First-principles data

N on O's site with added H near the interface of amorphous HfO2 on amorphous InGaZn4O7, 6.7 Å into the amorphous InGaZn4O7 from interface 1 by HISS (remark: one site in one model; shallow levels aren't counted; the passivant doesn't stay bonded at the defect; includes a wider rearrangement of the stack; a more oxidized form may be more stable; its depth differs with its charge) => preferred charge state for a Fermi level at the valence band top of amorphous InGaZn$_{4}$O$_{7}$ 6 e